Compound  Space group  Case  Functional  Root mean square deviation (RMSD) of atomic positions from the lattice sites [angstrom]  Maximum principal strain across cells, referenced to the volume-matched perfect crystal, with an uncertainty of up to 2 percentage points [%]
NiAl  Pm-3m  randomly placed Mg atoms on Al sites, 11.8 per 100 lattice sites, or 24% of the Al sites  DFT (PBEsol)  0.07  0.3
RuAl (ruthenium monoaluminide)  Pm-3m  randomly distributed substitutional Ni on Ru sites, 6% of Ru sites, equivalent to 2.8 per 100 total lattice sites  DFT (PBEsol)  0.02  0.1